Calculated properties

Cs2ZnF4 [I4/mmm]
functional: HSE06
theoretical E_g: 7.1 eV